DFT results

Al/Co-terminated CoAl(110) slab with adsorbed Al(iPr-amd)(CH₃), iPr-amd: N,N'-diisopropylacetamidinate | rev-vdW-DF2 (remark: some starts fell apart, so it may be short-lived) | d_min(Al–Co), adsorbate Al to surface Co 2.37 Å | nearest-neighbor distance from adsorbate Al to surface Al 2.89 Å | d_min(N–Al), adsorbate N to surface Al 2.22 Å | r_max(Al–C), adsorbate-internal bonds 2.46 Å | longest C-C bond length in the adsorbate 1.53 Å | r_max(Al–N), adsorbate-internal bonds 2.04 Å